DFT results

An iron–nitrogen defect pair (Fe(Ga)–N(i)) in gallium nitride (net magnetization 4 μB (q = +2), 3 μB (q = +1)) was studied in DD-r2SCAN (remark: may be a broken-symmetry spin state; such values missed their lab check), where its relaxation energy in charge state +2, from the equilibrium geometry of charge state +1 equals 0.83 eV, its dimensionless Huang–Rhys coupling constant S for the defect relaxing in charge state +2 from its charge +1 geometry equals 30, its effective harmonic phonon energy of the q = +2 potential energy curve in the +2/+1 configuration coordinate diagram equals 24 meV, its relaxation energy in charge state +1, from the equilibrium geometry of charge state +2 equals 1.19 eV, its dimensionless Huang–Rhys coupling constant S for the defect relaxing in charge state +1 from its charge +2 geometry equals 28 and its effective harmonic phonon energy of the q = +1 potential energy curve in the +2/+1 configuration coordinate diagram equals 39 meV. Oxygen-site nitrogen in bixbyite scandium oxide (net spin moment: 1 μB for charge +4, 2 μB for charge +3, metastable defect configuration for charge +3) was studied in r2SCAN meta-GGA (remark: it has rearranged away from the named sites; one charge is never the lowest (negative U); a lower electronic state was found; such values missed their lab check), where its relaxation energy in charge state +4, from the equilibrium geometry of charge state +3 equals 1.08 eV, its dimensionless Huang–Rhys coupling constant S for the defect relaxing in charge state +4 from its charge +3 geometry equals 25, its effective harmonic phonon energy of the q = +4 potential energy curve in the +4/+3 configuration coordinate diagram equals 37 meV, its relaxation energy in charge state +3, from the equilibrium geometry of charge state +4 equals 1.04 eV, its dimensionless Huang–Rhys coupling constant S for the defect relaxing in charge state +3 from its charge +4 geometry equals 23 and its effective harmonic phonon energy of the q = +3 potential energy curve in the +4/+3 configuration coordinate diagram equals 38 meV. Within r2SCAN meta-GGA, a gallium–hydrogen defect pair (Ga(Al)–H(i)) in α-alumina (net spin moment: 0 μB for charge +1, 1 μB for charge 0, metastable defect configuration for charge +1) (remark: one charge is never the lowest (negative U); such values missed their lab check) is found to have a relaxation energy in charge state +1, from the equilibrium geometry of charge state 0 of 3.98 eV. A germanium–hydrogen defect pair (Ge(C)–H(i)) in cubic diamond (carbon) (net spin moment: 1 μB for charge 0, 0 μB for charge -1, metastable defect configuration for charge 0) was studied in DD-r2SCAN (remark: the pair isn't bound at some charges; such values missed their lab check), where its relaxation energy in charge state 0, from the equilibrium geometry of charge state -1 equals 0.15 eV, its dimensionless Huang–Rhys coupling constant S for the defect relaxing in charge state 0 from its charge -1 geometry equals 1.8, its effective harmonic phonon energy of the q = 0 potential energy curve in the 0/-1 configuration coordinate diagram equals 79 meV, its relaxation energy in charge state -1, from the equilibrium geometry of charge state 0 equals 0.16 eV, its dimensionless Huang–Rhys coupling constant S for the defect relaxing in charge state -1 from its charge 0 geometry equals 1.9 and its effective harmonic phonon energy of the q = -1 potential energy curve in the 0/-1 configuration coordinate diagram equals 84 meV.